Computed values

| Crystal | Symmetry | Method | Remark | Energy of mixing from BeCd3Se4 and BeCd3Te4 in the P-43m structure [meV/atom] |
|---|---|---|---|---|
| BeCd3Te2Se2 | Cmm2 | PBEsol+D3(BJ) | doubtful: it includes the strain energy of another functional's geometry | 18.23 |